First-principles data

We ran r2SCAN+U on FeAlTiO5 (space group Cmc21) (remark: without LO-TO splitting) and found that its top optical phonon is 808 cm⁻¹.

When ZnMgGeO$_4$ (space group P4$_1$22) is calculated with r2SCAN, the energy above hull is 0.0 meV/atom, the cohesive energy is 4.81 eV/atom and the density is 5.24 g/cm³.

When Zr2RuPdBi2 (space group I-42d) is calculated with r2SCAN, the static permittivity is 27.

When BiAlRhO6 (space group P-31c) (at 300 K) is calculated with r2SCAN, the median free path (heat carriers) is 76 nm, the median speed (heat carriers) is 3.2 km/s and the median lifetime (heat carriers) is 22 ps.